Cu2AgPS4 (space group #31), Au substitutional on Cu, 1 out of 8 by r2SCAN => lattice constant a 7.670 Å, lattice constant b 6.328 Å, lattice constant c 6.217 Å, mean distance from the doped site to its 4 nearest neighbours 2.631 Å, change in volume per atom 2.109 %
AgAuSb(110) surface (space group #216), d_slab = 9.1 Å by HSE06 => calculated band gap 0.00 eV
Ga2InP3(100) surface (space group #5), d_slab = 5.9 Å by r2SCAN => ionization energy 5.43 eV
Al2Rh3Mo(110) surface (space group #123), d_slab = 8.1 Å by vdW-DF-cx (remark: doubtful: it includes the strain energy of another functional's geometry) => surface energy 2.67 J/m2
JBW zeolite SiO2 by HSE06 => lattice constant a 5.236 Å, lattice constant b 7.501 Å, lattice constant c 8.087 Å
SbAsTe3 (space group C2/m), sheet, 2 layers by HSE06+D3 => mean distance to the nearest neighbour 2.778 Å, height between the outermost atoms 13.61 Å, mean spacing of the layers 7.322 Å
Co4TiGe6, (100)-oriented slab, thickness t ≈ 9 Å (ordered-cell indices), Pd substitution at the outermost Co sites by HSE06 => density of states within about 0.2 eV of the Fermi level 0.401 states/eV per atom
RuSn2 (space group I4/mcm) by r2SCAN+SOC => density of states within about 0.4 eV of the Fermi level 0.618 states/eV per atom
Zn4BeTe5 (space group #8) by HSE06 => onset of strong absorption (10 per μm) 3.270 eV, reflectance at 589 nm 23.71 %, refractive index at 589 nm 2.898, extinction coefficient at 589 nm 0.000, refractive index at 193 nm 1.833, extinction coefficient at 193 nm 2.455
LaPd4Ga (space group Cmmm) by LDA => density of states within about 0.4 eV of the Fermi level 0.359 states/eV per atom
Al2VTi (space group #123) by r2SCAN => lattice constant a 2.734 Å, lattice constant c 8.036 Å
NiFe4Mn (space group #38) by PBEsol => energy of formation 0.09 eV/atom
GaNi4Pt4, (100)-oriented slab, thickness t ≈ 8 Å (ordered-cell indices), Au substitution at the outermost Ni sites by HSE06 => calculated band gap 0.00 eV
NiPuC2(010) surface (space group #38), d_slab = 9.0 Å by rVV10 => net moment 1.38 μB/atom
PtGeTe(001) surface (space group #198), d_slab = 9.4 Å by HSE06 => calculated smallest direct gap 0.447 eV
chalcopyrite MgSiAs2 (space group I-42d), Cu substituting for Si, 1 in 10 by HSE06 => substitution energy 2.99 eV
In4GaAs5 (space group I-4) by PBEsol => lowest optical phonon at the zone centre (negative if imaginary) 60.93 cm⁻¹
Ge2Si (space group #10) by HSE06 => calculated band gap 1.08 eV
Cd2Sr(110) surface (space group #74), d_slab = 4.3 Å by HSE06 => surface energy 0.64 J/m2
AlIn2BSb4 (space group #8) by PBEsol => energy of formation 0.18 eV/atom
ordered Hf1.5Zr0.5Co (space group #26) by PBEsol => density of states within about 0.4 eV of the Fermi level 0.768 states/eV per atom, shear modulus (Hill average) 43.77 GPa, Young's modulus (Hill average) 118.9 GPa, Poisson's ratio (Hill average) 0.358, longitudinal speed of sound in a polycrystal 4.117 km/s, transverse speed of sound in a polycrystal 1.935 km/s
Fe5Si3 (space group #193), Ni substitutional on Si, 1 out of 12 by MS-PBEl => density of states within about 0.4 eV of the Fermi level 0.567 states/eV per atom, spin polarisation near the Fermi level -44.33 %, net spin moment of the cell 39.15 μB, largest spin moment on one atom 2.712 μB
AlCuNiNb (space group #216), neutral Al antisite on the Nb site, 32 atoms per supercell by r2SCAN => density of states within about 0.4 eV of the Fermi level 0.424 states/eV per atom
Ga2Ca3Ge4 (space group #12), As substitutional on Ge (next to 1 Ga and 2 Ge), 1 out of 12 by r2SCAN => substitution energy -0.14 eV